| Crystal | Symmetry | Case | Theory | Remark | Result |
|---|---|---|---|---|---|
| Pd2Ga2O7 | C2/m | - | r2SCAN | - | calculated band gap 1.14 eV |
| LiVRuGe | F-43m | temperature: 300 | HSE06 | - | lattice thermal conductivity along c at 300 K by the Boltzmann equation in HSE06 27.10 W/(m K); rise in the lattice thermal conductivity in HSE06 at 300 K with one isotope of each element 12.1 % |
| (01-12)-oriented delafossite AgScO2 surface | R-3m | - | r2SCAN | - | surface energy 0.85 J/m² |
| L12 HfAl3 | - | - | r2SCAN | with spin-orbit coupling | energy above competing phases 31 meV/atom |